Calculations on BiInNi2Hf2 (I-42d) (calculated at 300 K) with r2SCAN yield an a-axis lattice thermal conductivity of 13 W/(m·K), a lattice thermal conductivity κl in the b direction of 13 W/(m·K) and a κL,c of 12 W/(m·K). With r2SCAN, we obtain for PtNiSi2 (P2_1/m) (calculated at 600 K) (remark: metallic, and in good metals electrons carry most of the heat; by r2SCAN, their part is 34 W/(m K) at 300 K; the lattice part leaves out scattering by electrons, so may be too high) a κL of 2.7 W/(m·K), a monoisotopic lattice thermal conductivity of 2.7 W/(m·K), a lattice thermal conductivity of a polycrystal with 100 nm grains of 2.0 W/(m·K), a phonon thermal diffusivity of 0.91 mm²/s, a CV/V of 2.97 MJ/(m³ K) and a heat-capacity-weighted phonon–phonon linewidth in per cent of frequency of 3.8. With r2SCAN, we obtain for ZnP (P-1) (calculated at 300 K) a κL of 6.8 W/(m·K), a monoisotopic lattice thermal conductivity of 7.0 W/(m·K), a lattice thermal conductivity of a polycrystal with 100 nm grains of 4.0 W/(m·K), a phonon thermal diffusivity of 3.4 mm²/s, a CV/V of 2.04 MJ/(m³ K) and a heat-capacity-weighted phonon–phonon linewidth in per cent of frequency of 2.4. Calculations on TaZn2N3 (Cmc2_1) (calculated at 600 K) with r2SCAN yield a κL of 11 W/(m·K), a monoisotopic lattice thermal conductivity of 11 W/(m·K), a lattice thermal conductivity of a polycrystal with 100 nm grains of 6.5 W/(m·K), a phonon thermal diffusivity of 3.5 mm²/s, a CV/V of 3.03 MJ/(m³ K) and a heat-capacity-weighted phonon–phonon linewidth in per cent of frequency of 2.0. With r2SCAN+rVV10, we obtain for alpha-zinc dichloride (calculated at 300 K) a κL of 1.2 W/(m·K), a monoisotopic lattice thermal conductivity of 1.2 W/(m·K), a lattice thermal conductivity of a polycrystal with 100 nm grains of 0.99 W/(m·K), a phonon thermal diffusivity of 0.73 mm²/s, a CV/V of 1.60 MJ/(m³ K) and a heat-capacity-weighted phonon–phonon linewidth in per cent of frequency of 2.7. Calculations on Zr3Ni4Sb2As2 (I-42m) (at 300 K) with r2SCAN yield an a-axis lattice thermal conductivity of 7.0 W/(m·K), a lattice thermal conductivity κl in the b direction of 7.0 W/(m·K) and a κL,c of 6.8 W/(m·K). Calculations on LiNbO3-type manganese metastannate (calculated at 300 K) with r2SCAN+U yield a κL of 11 W/(m·K), a monoisotopic lattice thermal conductivity of 11 W/(m·K), a lattice thermal conductivity of a polycrystal with 100 nm grains of 6.0 W/(m·K), a phonon thermal diffusivity of 4.0 mm²/s, a CV/V of 2.76 MJ/(m³ K) and a heat-capacity-weighted phonon–phonon linewidth in per cent of frequency of 1.9. Calculations on Ag2CdSnTe4 (I-42m) (at 300 K) with r2SCAN+rVV10 yield a κL of 0.94 W/(m·K), a monoisotopic lattice thermal conductivity of 0.94 W/(m·K), a lattice thermal conductivity of a polycrystal with 100 nm grains of 0.69 W/(m·K), a phonon thermal diffusivity of 0.77 mm²/s, a CV/V of 1.21 MJ/(m³ K) and a heat-capacity-weighted phonon–phonon linewidth in per cent of frequency of 5.1. With r2SCAN, we obtain for HfCaN2 (R-3m) (calculated at 300 K) a κL of 15 W/(m·K), a monoisotopic lattice thermal conductivity of 15 W/(m·K), a lattice thermal conductivity of a polycrystal with 100 nm grains of 9.4 W/(m·K), a phonon thermal diffusivity of 5.8 mm²/s, a CV/V of 2.53 MJ/(m³ K) and a heat-capacity-weighted phonon–phonon linewidth in per cent of frequency of 2.2. Calculations on double perovskite RuTmBa2O6 (calculated at 600 K) with r2SCAN yield a κL of 3.6 W/(m·K), a monoisotopic lattice thermal conductivity of 3.7 W/(m·K), a lattice thermal conductivity of a polycrystal with 100 nm grains of 2.9 W/(m·K), a phonon thermal diffusivity of 1.3 mm²/s, a CV/V of 2.75 MJ/(m³ K) and a heat-capacity-weighted phonon–phonon linewidth in per cent of frequency of 3.8. Calculations on SrZn2N2 (P-3m1) (at 300 K) with r2SCAN yield a κL of 8.6 W/(m·K), a monoisotopic lattice thermal conductivity of 8.8 W/(m·K), a lattice thermal conductivity of a polycrystal with 100 nm grains of 5.9 W/(m·K), a phonon thermal diffusivity of 3.2 mm²/s, a CV/V of 2.65 MJ/(m³ K) and a heat-capacity-weighted phonon–phonon linewidth in per cent of frequency of 3.2. With r2SCAN, we obtain for RhInF6 (R-3) (calculated at 300 K) an a-axis lattice thermal conductivity of 7.2 W/(m·K), a lattice thermal conductivity κl in the b direction of 7.2 W/(m·K) and a κL,c of 11 W/(m·K). With r2SCAN+U, we obtain for Cr2TiO4 (I41/amd) (at 600 K) an a-axis lattice thermal conductivity of 5.7 W/(m·K), a lattice thermal conductivity κl in the b direction of 5.7 W/(m·K) and a κL,c of 0.94 W/(m·K). With r2SCAN, we obtain for Bi2MgO6 (magnesium bismuthate) (P4_2/mnm) (calculated at 300 K) a κL of 13 W/(m·K), a monoisotopic lattice thermal conductivity of 13 W/(m·K), a lattice thermal conductivity of a polycrystal with 100 nm grains of 7.2 W/(m·K), a phonon thermal diffusivity of 5.3 mm²/s, a CV/V of 2.54 MJ/(m³ K) and a heat-capacity-weighted phonon–phonon linewidth in per cent of frequency of 1.2. Calculations on ordered Ba1.5Ca0.5Sn (Ibam) (calculated at 600 K) with r2SCAN yield a κL of 0.51 W/(m·K), a monoisotopic lattice thermal conductivity of 0.52 W/(m·K), a lattice thermal conductivity of a polycrystal with 100 nm grains of 0.44 W/(m·K), a phonon thermal diffusivity of 0.54 mm²/s, a CV/V of 0.96 MJ/(m³ K) and a heat-capacity-weighted phonon–phonon linewidth in per cent of frequency of 6.2. Calculations on AlSc3O6 (R-3) (calculated at 600 K) with r2SCAN yield a κL of 8.2 W/(m·K), a monoisotopic lattice thermal conductivity of 8.2 W/(m·K), a lattice thermal conductivity of a polycrystal with 100 nm grains of 6.2 W/(m·K), a phonon thermal diffusivity of 2.4 mm²/s, a CV/V of 3.45 MJ/(m³ K) and a heat-capacity-weighted phonon–phonon linewidth in per cent of frequency of 2.7. With r2SCAN, we obtain for Th2N2S (P-3m1) (at 600 K) an a-axis lattice thermal conductivity of 9.4 W/(m·K), a lattice thermal conductivity κl in the b direction of 9.4 W/(m·K) and a κL,c of 4.8 W/(m·K). With r2SCAN+rVV10, we obtain for monoclinic niobium ditelluride (C2/m) (calculated at 600 K) (remark: metallic, and in good metals electrons carry most of the heat; by PBEsol + spin-orbit coupling, their part is 7.5 W/(m K) at 300 K; the lattice part leaves out scattering by electrons, so may be too high) a κL of 2.5 W/(m·K), a monoisotopic lattice thermal conductivity of 2.5 W/(m·K), a lattice thermal conductivity of a polycrystal with 100 nm grains of 1.9 W/(m·K), a phonon thermal diffusivity of 1.6 mm²/s, a CV/V of 1.54 MJ/(m³ K) and a heat-capacity-weighted phonon–phonon linewidth in per cent of frequency of 2.5. With r2SCAN, we obtain for GaCuSeS (Cc) (calculated at 600 K) a κL of 3.4 W/(m·K), a monoisotopic lattice thermal conductivity of 3.4 W/(m·K), a lattice thermal conductivity of a polycrystal with 100 nm grains of 1.9 W/(m·K), a phonon thermal diffusivity of 1.7 mm²/s, a CV/V of 2.02 MJ/(m³ K) and a heat-capacity-weighted phonon–phonon linewidth in per cent of frequency of 5.4. Calculations on brownmillerite Sr2In2O5 (Ima2) (at 300 K) with r2SCAN yield a κL of 2.5 W/(m·K), a monoisotopic lattice thermal conductivity of 2.5 W/(m·K), a lattice thermal conductivity of a polycrystal with 100 nm grains of 1.9 W/(m·K), a phonon thermal diffusivity of 1.1 mm²/s, a CV/V of 2.24 MJ/(m³ K) and a heat-capacity-weighted phonon–phonon linewidth in per cent of frequency of 4.0. With r2SCAN+rVV10, we obtain for CuAlTe2 (I-42d) (at 600 K) an a-axis lattice thermal conductivity of 4.7 W/(m·K), a lattice thermal conductivity κl in the b direction of 4.7 W/(m·K) and a κL,c of 4.7 W/(m·K). Calculations on ScBiSe3 (P2_1/m) (calculated at 300 K) with r2SCAN+rVV10 yield an a-axis lattice thermal conductivity of 1.5 W/(m·K), a lattice thermal conductivity κl in the b direction of 2.9 W/(m·K) and a κL,c of 1.4 W/(m·K). Calculations on Mo5Ge3 (I4/mcm) (calculated at 300 K) with r2SCAN (remark: metallic, and in good metals electrons carry most of the heat; the lattice part leaves out scattering by electrons, so may be too high) yield a κL of 8.0 W/(m·K), a monoisotopic lattice thermal conductivity of 8.7 W/(m·K), a lattice thermal conductivity of a polycrystal with 100 nm grains of 5.6 W/(m·K), a phonon thermal diffusivity of 3.1 mm²/s, a CV/V of 2.57 MJ/(m³ K) and a heat-capacity-weighted phonon–phonon linewidth in per cent of frequency of 0.70. Calculations on Mn2SrAsP (I4mm) (calculated at 300 K) with r2SCAN yield an a-axis lattice thermal conductivity of 4.7 W/(m·K), a lattice thermal conductivity κl in the b direction of 4.7 W/(m·K) and a κL,c of 2.0 W/(m·K). With r2SCAN, we obtain for alpha-PtNa2O3 (calculated at 600 K) an a-axis lattice thermal conductivity of 5.8 W/(m·K), a lattice thermal conductivity κl in the b direction of 5.9 W/(m·K) and a κL,c of 2.2 W/(m·K). With r2SCAN, we obtain for MgTiO3 (magnesium metatitanate) (P-1) (calculated at 600 K) a κL of 6.1 W/(m·K), a monoisotopic lattice thermal conductivity of 6.2 W/(m·K), a lattice thermal conductivity of a polycrystal with 100 nm grains of 4.6 W/(m·K), a phonon thermal diffusivity of 2.3 mm²/s, a CV/V of 2.65 MJ/(m³ K) and a heat-capacity-weighted phonon–phonon linewidth in per cent of frequency of 4.4. With r2SCAN, we obtain for Mn2CrVSe6 (R3) (at 300 K) (remark: metallic, and in good metals electrons carry most of the heat; the lattice part leaves out scattering by electrons, so may be too high) a κL of 4.8 W/(m·K), a monoisotopic lattice thermal conductivity of 4.9 W/(m·K), a lattice thermal conductivity of a polycrystal with 100 nm grains of 3.2 W/(m·K), a phonon thermal diffusivity of 2.5 mm²/s, a CV/V of 1.91 MJ/(m³ K) and a heat-capacity-weighted phonon–phonon linewidth in per cent of frequency of 1.2. Calculations on Zn2Mn3O8 (P63mc) (at 600 K) with r2SCAN+U yield an a-axis lattice thermal conductivity of 7.6 W/(m·K), a lattice thermal conductivity κl in the b direction of 7.6 W/(m·K) and a κL,c of 4.0 W/(m·K). Calculations on HfO2 (hafnium dioxide) (Pbca) (calculated at 600 K) with r2SCAN yield an a-axis lattice thermal conductivity of 5.9 W/(m·K), a lattice thermal conductivity κl in the b direction of 5.4 W/(m·K) and a κL,c of 4.8 W/(m·K). With r2SCAN+rVV10, we obtain for SrAl2Te2Se2 (Cccm) (at 300 K) a κL of 1.2 W/(m·K), a monoisotopic lattice thermal conductivity of 1.2 W/(m·K), a lattice thermal conductivity of a polycrystal with 100 nm grains of 0.94 W/(m·K), a phonon thermal diffusivity of 0.92 mm²/s, a CV/V of 1.28 MJ/(m³ K) and a heat-capacity-weighted phonon–phonon linewidth in per cent of frequency of 2.5. With r2SCAN+rVV10, we obtain for AuFrSiS3 (C2/m) (calculated at 600 K) a κL of 0.42 W/(m·K), a monoisotopic lattice thermal conductivity of 0.42 W/(m·K), a lattice thermal conductivity of a polycrystal with 100 nm grains of 0.39 W/(m·K), a phonon thermal diffusivity of 0.30 mm²/s, a CV/V of 1.40 MJ/(m³ K) and a heat-capacity-weighted phonon–phonon linewidth in per cent of frequency of 6.3. With r2SCAN, we obtain for BeAg2GeS4 (I-4) (calculated at 300 K) an a-axis lattice thermal conductivity of 1.2 W/(m·K), a lattice thermal conductivity κl in the b direction of 1.2 W/(m·K) and a κL,c of 0.94 W/(m·K).